First-principles data

Task: estimate the r2SCAN meta-GGA result for O-vacancy defect near the interface of an amorphous HfO2 film on amorphous In2O3 (z = 0.6 Å into amorphous In2O3, with z = 0 at interface 1) (remark: one site in one model; shallow levels aren't counted; a lower structure may be missing).
Answer: equilibrium charge state over the entire bandgap of amorphous In2O3 2 e